First-principles data

transition-state theory on r²SCAN+rVV10 with PBEsol's prefactor run on single molybdenum adatom on Ta(110) whose surface layer is a quarter Co (remark: not checked against measurements; the adatom is metastable, as it's lower once it enters or rearranges the surface; the slab's magnetism may be an artefact; the added element's arrangement is assumed; the prefactor is assumed, and may be tenfold off) finished: rate per path of exchange with a surface atom (25 °C) = 2e+06 s⁻¹, rate per path of exchange with a surface atom (100 °C) = 3.7e+07 s⁻¹, rate per path of exchange with a surface atom (250 °C) = 1.1e+09 s⁻¹, rate per path of exchange with a surface atom (400 °C) = 6.8e+09 s⁻¹